First-principles data

A surface Ni atom (bonded to 4 Si, and to C and Zn of the adsorbate; 0.2 Å above the adsorbate-free surface's top heavy atom) beside reacted ZnMe2 (split into CH3Zn (on Ni and Si) and CH3 (on Si)) on bare NiSi (010) substrate (Pnma axes, b < a, c) (coverage 0.89 per nm²) was studied in r2SCAN ΔSCF on r2SCAN+rVV10 geometries (remark: its lab check passed, but had no case like this; the thin slab distorts; the surface is metastable, as it has a lower form; its calibration, in a metal, may not carry over; other products may be lower), where its Fermi-referenced Ni 2p3/2 XPS binding energy calibrated to a single measured peak equals 852.95 eV.